When the (010) surface of LaPdGa2Si [Imm2] (12.6 Å film) is calculated with HSE06 hybrid DFT, the density of states within about 0.2 eV of the Fermi level is 0.320 states/eV per atom.